Simulation summary

Compound  Case  Method  Remark  ⁹¹Zr dipolar hyperfine term T (A∥ = a_iso + 2T) [MHz]
baddeleyite (zirconium dioxide)  missing Zr atom, charge -3, spin 1/2, about C1 symmetry, nucleus: Zr with 7 O at 2.07 to 2.25 Å, 3.2 Å from the atom with the most spin  r²SCAN on HSE06 geometries  this charge is never the stable one; the isotropic part lacks core polarization; in a test radical the isotropic part was over 25% off the all-electron value  -0.09